A 2D sheet of SnGeS2Se2 (-1% uniaxial strain along the shortest lattice vector) was studied in MS2, where its conduction band minimum below the vacuum level equals 5.45 eV.

Al2SnO5 [P-1] (ε_biax = +0.8% in the (001) plane) was studied in GGA-PBE, where its V/N equals 11.1 Å^3/atom.

Within GGA-PBE, In3PSb2 [I4/mmm] is found to have a V/N of 26.6 Å^3/atom.

InAlO3 [P63/mmc] was studied in GGA-PBEsol, where its reciprocal of the direction-averaged inverse hole effective mass equals 1.448 m0.

Pb2ZrTiO6 [P4mm] was studied in GGA-PBE (remark: doubtful), where its unit-cell parameter c equals 8.913 Å.

NiPt3Si4 [I4mm] was studied in MACE-MPA-0 (machine-learned potential), where its C44 equals 63.56 GPa, its Hill-averaged Poisson ratio equals 0.344, its polycrystalline P-wave velocity equals 5.014 km/s, its transverse sound velocity vt of the polycrystalline aggregate equals 2.443 km/s and its Debye temperature from elastic constants equals 340.6 K.

Within BLYP, ZnScGaO4 [R3m] (remark: doubtful: it includes the strain energy of another functional's geometry) is found to have an E_f of -2.45 eV per atom.

Within rev-vdW-DF2, Bi2RuFeO6 [Pmm2] (ε_biax = -0.5% in the (100) plane) (remark: doubtful) is found to have a V/N of 13.3 Å^3/atom.